Simulation summary

Bi25MnPbS3Se11Te7Th (P1, No. 1) | r2SCAN+rVV10 | ρ_calc 8.08 g/cm³ | energy above the convex hull of competing phases 53 meV atom⁻¹ | atomisation energy per atom 3.10 eV per atom | DOS at EF 0.13 per eV per atom
hafnium carbide (Hf3C) (R-3m, No. 166) | DFT (r2SCAN) | ρ_calc 12.69 g/cm³ | energy above the convex hull of competing phases 70 meV atom⁻¹ | atomisation energy per atom 7.19 eV per atom | DOS at EF 0.66 per eV per atom
BCa3O32V12 (P1, No. 1) | hybrid DFT (HSE06) | ρ_calc 3.20 g/cm³
Ag16Cd7Ge8PdS32 (P1, No. 1) | r2SCANh | calculated band gap Eg 1.02 eV